DFT results

Task: estimate the r2SCAN meta-GGA result for the recoil ejection of N from the surface of initially clean Mo(110) surface with N at a coverage of 3.6 × 10¹⁴ cm⁻² (kick along the outward normal to the N atom, which has 3 N-Mo bonds to the surface and is outermost, 0.84 nm² cell at 0 K).
Answer: pre-kick mean N-Mo bond length to the surface 2.03 Å, pre-recoil Bader charge QB of the N that receives the kick -1.15 e and pre-recoil average Bader net charge of the molybdenum atoms bonded to it 0.30 e